[rev-vdW-DF2//r2SCAN+rVV10] silicon (100)-(2×1) with a single hydrogen on each dimer atom, after 5.1 H per nm² are replaced by chlorine, removal of one surface atom as SiCl4(g), 1.18 nm² cell (remark: not checked against measurements; an upper bound): lowest removal energy found among the sites, with any ligands supplied by the surface = 5.47 eV